DFT results

[PET-MAD-S 1.6 (machine-learned potential)] tetragonal ordered AlAs0.5P0.5 (P-4m2): ΔE_mix vs. F-43m AlAs and F-43m AlP = 7.515 meV/atom